Within hybrid DFT (HSE06), interstitial manganese complexed with gallium on a lattice site in elemental silicon (μ_tot(q = +1) = 5 μB, μ_tot(q = 0) = 4 μB) is found to have an ε(+/0) − Ev of 0.88 eV and an Ec − ε(+/0) of 0.26 eV.
the reaction SiH3CH3* → CH3* + SiH3* on Si-terminated Mo3Si(110) precovered with 3.7 N(CH3)2 per nm² (1.35 nm² cell) was studied in harmonic transition-state theory on r²SCAN+rVV10//rev-vdW-DF2 (remark: the same calculation in rev-vdW-DF2 missed its lab check on clean surfaces' barriers; the layer rearranges into a higher form than its reference, and a lower one may exist; the search may have missed a lower arrangement of the layer), where its log10 of the forward rate constant in s⁻¹ at 200 °C equals 0.0, its log10 of the forward rate constant in s⁻¹ at 300 °C equals 2.2, its log10 of the forward rate constant in s⁻¹ at 400 °C equals 3.7, its common logarithm of the rate constant of the back reaction in s⁻¹ per site, at 300 °C and unit coverages equals 9.0 and its log10(reaction probability per collision from the gas) at 300 °C, site blocking by the layer ignored equals -4.4.
Within DFT (r2SCAN), substitutional magnesium on the boron site complexed with substitutional magnesium on the boron site in h-boron nitride [P6₃/mmc, No. 194] (at the experimental lattice parameters, charge state -2) is found to have a N Bader charge (one atom, 2.8 Å from the defect center) of -2.20 e, an average partial charge from Bader analysis of 2 boron atoms 2.8 Å away from the defect center of 2.21 e, a N Bader charge (one atom, 2.9 Å from the defect center) of -2.24 e, an average partial charge from Bader analysis of 2 nitrogen atoms 3.1 Å away from the defect center of -2.21 e, a B Bader charge (one atom, 3.3 Å from the defect center) of 2.19 e and a B Bader charge (one atom, 3.4 Å from the defect center) of 2.20 e.
An ordered monolayer of the phosphonic acid C10H6F17O3P (R-PO(OH)2 → RPO3H* + ½ H2, R = 1H,1H,2H,2H-perfluorodecyl) on bare Rh(111) surface (2.3 molecules per square nanometre, with 1 in the computational cell) was studied in optB88-vdW on rev-vdW-DF2 geometries (remark: not checked against measurements), where its energy of reaction per attached molecule starting from the unfunctionalised substrate and the gas (negative if downhill) equals -2.24 eV.
Interstitial magnesium in B3 aluminium phosphide (+2 charge state, excluding phonon scattering by free carriers) was studied in HSE06 (partly with r²SCAN force constants) + T-matrix and Boltzmann transport (remark: the same calculation in r2SCAN missed its lab check on dopants that give free carriers; the defect's scattering is probably a little low), where its n_defect for a 10% reduction in κL at 300 K equals 1.1e+19 cm⁻³ and its n_defect for a 50% reduction in κL at 300 K equals 1.8e+20 cm⁻³.
H_i in a-InGaZnO₄ (quench rate 3 K/ps) (EF at the CBM, referenced to ½H₂) was studied in DFT (r2SCAN) (remark: a learned potential made the glass; not checked against measurements), where its site-to-site standard deviation of the formation energy in charge state +1 equals 0.18 eV.
Within CCSD(T) with measured sublimation enthalpies and rev-vdW-DF2's formation energy of the solid, the gas-to-solid reaction forming one NiSi₂(s) from Ni(CO)₄(g) and 2 Si₂H₆(g), with 4 CO(g), 2 H₂(g) and 2 SiH₄(g) as by-products is found to have a 298 K reaction enthalpy of -0.08 eV.
Within HISS, amorphous gallium zinc oxide (5:1 Ga:Zn) with one O replaced by F (O site originally coordinated by two Ga at 1.81 and 1.84 Å and one Zn at 2.08 Å) (remark: a learned potential made the glass; not checked against measurements; one site in one model) is found to have a Fermi level, counted upwards from the conduction band minimum, at which the ion takes two electrons and parts into a neutral O vacancy and a distant ion (charge +1) of -0.64 eV.
Within r²SCAN+rVV10, magnesium and molybdenum co-doped tetragonal-phase ZrO₂ (P42/nmc), at 6.25% and 6.25% of cation sites, respectively (no applied stress, one SQS realization with cell contents Zr₂₈Mg₂Mo₂O₆₄) is found to have a Bader charge of Mg (average) of 1.78 e, a Bader charge of Zr (average) of 2.69 e, a Bader charge of Mo (average) of 2.82 e and a Bader charge of O (average) of -1.32 e.
Within LAK on r²SCAN geometries, a Zn atom (bonded to 4 O at 1.90 to 2.08 Å) in amorphous indium-zinc oxide (1:2 In:Zn) (non-defective cell, melt-quench realization 7) (remark: such values missed their lab check; a learned potential made the glass) is found to have a ⁶⁷Zn quadrupole coupling constant (C_Q) of 39.4 MHz.
migration of the H atom deeper into Mo at its (100) surface (10.1 H/nm² (8/cell), weakest-bound adatom, surface → subsurface (≤ 2.15 Å deep), most stable site of each, rest on the surface) was studied in rev-vdW-DF2 (remark: not checked against measurements; the saddle leads to a state with another adatom moved), where its overall ΔE‡ (no ZPE correction) equals 0.99 eV, its zero-point energy (ZPE) contribution to the activation barrier equals 0.03 eV and its attempt frequency at 300 °C equals 7.8e+12 s⁻¹.
A Ga atom (bonded to 1 O at 1.84 Å and 3 N at 1.94 Å; bonded to the added O; 1.1 Å into the Al0.25Ga0.75N from the interface at the Ga face (0001) of Al0.25Ga0.75N) at a Ga dangling bond (backed by three N) with added OH (charge 0; 0.3 Å into the amorphous Al2O3 from the interface at the Ga face (0001) of Al0.25Ga0.75N) in a stack of Al₀.₂₅Ga₀.₇₅N(0001)–Al₂O₃ interface structure was studied in HSE06 ΔSCF (remark: atoms' shifts narrowly missed their lab check; one small model of the interface; the glass has partly ordered), where its ΔEB(Ga 2p) relative to the same atom in the defect-free system equals 0.44 eV.
Within HISS, a •N≡Ga3 dangling bond with an added F, near the interface of Si₃N₄ on polar-face GaN (d = 1.0 Å into GaN, interface 2: N-polar GaN(0001̄)/Si₃N₄) (remark: one site in one model; a lower structure may be missing; the passivant doesn't stay bonded at the defect; the defect moves or rebonds away from this site; a nearby site is lower; a lower state of another sort isn't counted; its depth differs with its charge; the same calculation in HSE06 missed its lab check) is found to have a (0/-1) charge transition level above the VBM of GaN of 1.24 eV.
An O atom (bonded to 3 In and 1 Ga; 3.98 Å from the defect) at an O vacancy holding one H (charge +1; as H on metal; the missing O was bonded to 1 In and 2 Zn; nearest metals Zn at 1.9 Å, In at 1.9 Å, Zn at 1.9 Å, Ga at 3.5 Å and Ga at 3.7 Å) in amorphous In-Ga-Zn oxide (In:Ga:Zn = 1:2:1) was studied in LAK on r²SCAN geometries (remark: such values missed their lab check; a learned potential made the glass; includes a lasting rearrangement of the glass), where its ¹⁷O C_Q equals 2.38 MHz.
the aqueous conversion of [Fe(C2H8N2)3]³⁺ (octahedral, doublet, ligand bound by 6 amine N) to [Fe(C2H8N2)3]³⁺ (octahedral, sextet, ligand bound by 6 amine N) (ligand, in any protonation state: ethylenediamine) was studied in LC-ωPBE-D3(BJ)/SMD//B3LYP-D4 with no outer waters (remark: not checked against measurements), where its standard ΔG at 25 °C equals 39.2 kJ/mol.
Ge on Te's site in rhombohedral Bi2Te3 [R-3m] (on the 6c site with 3 Bi + 2 Te neighbours at a mean 3.36 Å) was studied in r²SCAN+rVV10 with HSE06 band edges (remark: this method missed its lab check on levels), where its no-phonon line energy for electron trapping by the defect in charge state +4 equals 0.47 eV.
Within optB86b-vdW, the ZrSSe/HfSe₂ heterobilayer (ZrSSe on top, ordered Se-Zr-S from the bottom) under interlayer sliding from AbC AbC to AbC BcA stacking (stacking listed bottom to top, anions in uppercase, layers strained to a common in-plane lattice constant) (remark: not checked against measurements; sensitive to the choice of valence shells) is found to have an interlayer binding energy in AbC AbC stacking of 22.94 meV/Å^2, an energy barrier for sliding out of AbC AbC stacking of 35.92 meV per unit cell, a sliding barrier per unit area out of AbC AbC stacking of 3.000 meV/Å^2, an energy barrier for sliding out of AbC BcA stacking of 2.93 meV per unit cell and a peak sliding shear stress from the AbC AbC stacking configuration of 548 MPa.
Within PBEsol on r²SCAN geometries, substitutional bismuth on the silicon site in dinickel silicide [Pnma, No. 62] (remark: not checked against measurements) is found to have a Bi impurity formation energy, referenced to bulk Bi and bulk Si of 3.82 eV.
atomic I adsorbed on Al-terminated D023-ZrAl3(110) was studied in optB88-vdW//rev-vdW-DF2 (remark: the same calculation in rev-vdW-DF2 missed its lab check), where its adsorption energy E_ads (negative = bound) equals -3.10 eV and its energy of formation from HI(g) and H₂(g) equals -2.03 eV.
thermal ALD cycle Ru(CO)₅/purge/O₂/purge/H₂/purge for Ru growth on Ru(0001) (doses: 10 Pa for 2 s then 100 Pa for 10 s then 100 Pa for 10 s, with 5 s purges) was studied in a mean-field microkinetic model on r²SCAN+rVV10//rev-vdW-DF2 (worse than guessing on published processes) (remark: this model missed its lab check; the model has no sink for the precursor's carbon, so any that stays limits growth; no sign that the precursor is stable), where its maximum ALD window temperature in a 50–400 °C scan equals 125 °C.
Substitutional zinc on the zirconium site in m-zirconium oxide (charge -1, spin 1/2, about C1 symmetry, nucleus: Zr with 7 O at 2.06 to 2.28 Å, 2.13 Å from the atom with the most spin) was studied in DD-PBE0 on HSE06 geometries (remark: this charge is never the stable one; the isotropic part is numerically unsure by about 3 MHz; the isotropic part lacks core polarization), where its a_iso(⁹¹Zr) equals 9.76 MHz.
Within hybrid DFT (HSE06), substitutional titanium on the hafnium site complexed with substitutional aluminum on the silicon site in hafnium orthosilicate [I4₁/amd, No. 141] (charge +2, spin 3/2, about C1 symmetry, nucleus: Ti with 7 O at 1.93 to 2.30 Å, part of the defect, 4.64 Å from the atom with the most spin) is found to have a site spin magnetisation (Voronoi-cell integration) of -0.036 electrons, a s-orbital spin population in the atom's PAW sphere of -0.002 electrons, a net p-electron spin within the atom's projector augmented-wave sphere of -0.004 electrons and a d-orbital spin population in the atom's PAW sphere of -0.034 electrons.
HfNBr₃* → HfBr₃* + N* on the Hf/N-terminated HfN(100) surface was studied in RPBE//rev-vdW-DF2 (remark: this method puts whole depositions too far uphill), where its energy change of the surface reaction, each species adsorbed on its own equals 2.80 eV.
An aluminum self-interstitial in α-aluminium oxide (q = -1, point group C1) was studied in PBEsol at r²SCAN's lattice (remark: the structure may be metastable in r2SCAN), where its average Al–O bond length over 3 bonds to the defect Al equals 1.918 Å.
the splitting of surface-bound SiH₂I₂ into adsorbed SiH₂I and one iodine adatom on the silicon-terminated (101̄2) face of NbSi₂ precovered with 16.9 niobium atoms per square nanometer (A = 1.53 nm²) was studied in harmonic transition-state theory on rev-vdW-DF2 (remark: this method missed its lab check on clean surfaces' barriers; the surface itself rearranges; the layer rearranges into a lower form than its reference; an adsorbed state may be short-lived; the layer has a lower arrangement that the search missed; the layer is metastable; no saddle, as the path falls straight to the products; may be too fast, as any rise to the separated fragments isn't counted; a reactant or product has no intact minimum; further bonds break past the saddle), where its common logarithm of the rate constant of the back reaction in s⁻¹ per site, at 300 °C and unit coverages equals -17.7.
Within DD-PBE0 on HSE06 geometries, B on Ga's site next to Zn on Ga's site in wurtzite GaN [P63mc] (charge 0, spin 1/2, about C1 symmetry, nucleus: Ga with 4 N at 1.92 to 1.94 Å, 1.94 Å from the atom with the most spin) is found to have a ⁶⁹Ga nuclear quadrupole coupling eQV_zz/h of 12.0 MHz and a site spin magnetisation (Voronoi-cell integration) of -0.002 electrons.
the fifth transition state in the aqueous cleavage of the Si-O bond of SiF3-OSiH3 (a cluster model of SiO2) by NH2OH (by its O) (3 further explicit waters, etchant at 1 mol/L, associative path; at this point: H transfer) was studied in B3LYP-D4/C-PCM, where its Si–O distance to the leaving group equals 1.815 Å and its imaginary frequency (absolute value) equals 303 cm-1.
Within LAK on r²SCAN geometries, a Ga atom (bonded to 5 O at 1.83 to 2.21 Å) in amorphous multicomponent oxide with In, Ga and Zn cations in a mole ratio of 1:3:2 (non-defective cell, melt-quench realization 6) (remark: such values missed their lab check; a learned potential made the glass) is found to have a ⁷¹Ga quadrupolar coupling constant C_Q of 11.5 MHz.
Within r²SCAN+rVV10, reconstructed clean C54-TiSi₂(001) after adsorption of 3.8 Br per nm² (cell area 1.57 nm²) (remark: a rebuilt layer, which a real surface needn't reach; from a provisional projection) is found to have an initial average ICOHP of the back bonds to silicon and titanium left intact by the modification, for surface titanium that binds 1 of the introduced bromine atoms of -1.93 eV and a post-modification mean ICOHP of intact back-bonds to Si and Ti at surface Ti sites with 1 added Br of -1.63 eV.
Fe migration by the vacancy mechanism in MoC [P-6m2] (on Mo's site, paired with a vacancy of Mo) was studied in DFT (r2SCAN), where its Bader charge on Fe at the saddle point equals 0.88 e, its Fe magnetic moment at the saddle point equals 2.27 μB, its V_rel (saddle point) equals -2.3 Å^3, its minimum Fe-C distance at the transition state equals 2.17 Å and its minimum Fe-Mo distance at the transition state equals 2.80 Å.
N substituting for O near the interface of Al₂O₃ on GaN(0001) (4.7 Å into amorphous Al₂O₃ from interface 1 (Ga face, (0001), of GaN), site bonded to 3 Al) was studied in DFT (r2SCAN) (remark: one site in one model; one charge is only metastable; the glass itself may hold the carrier; the same calculation in HSE06 missed its lab check), where its (+1/0) charge transition level above the VBM of GaN equals -0.53 eV.
Within harmonic transition-state theory on RPBE//rev-vdW-DF2, Ta(CH₃OH)(CH₃O)₃(NH)* decomposition to Ta(CH₃O)₃(NH)* and CH₃OH* over the N-terminated (101̄1) facet of epsilon-TaN is found to have a log10 of the forward rate constant in s⁻¹ at 200 °C of 9.8, a log10 of the forward rate constant in s⁻¹ at 300 °C of 10.3, a log10 of the forward rate constant in s⁻¹ at 400 °C of 10.8 and a common logarithm of the rate constant of the back reaction in s⁻¹ per site, at 300 °C and unit coverages of 1.4.